Simulation summary

| Formula | System | Functional | Remark | Result |
|---|---|---|---|---|
| H2 adsorbed on 4H-SiC(0001), with one OH on each top Si atom | coverage 1.02 per nm², intact | r²SCAN+rVV10 | an idealized termination | shortest nonbonded distance from adsorbate H to surface O 2.63 Å; largest change in H-H bond length on adsorption 0.003 Å |
| H2S adsorbed on α-cristobalite SiO2(101) with 4.9 OCH3 per nm² | coverage 0.61 per nm², intact | r²SCAN+rVV10 | distant slab atoms move, so it may depend on the cell's size | shortest nonbonded distance from adsorbate H to surface O 2.31 Å; largest change in S-H bond length on adsorption 0.004 Å |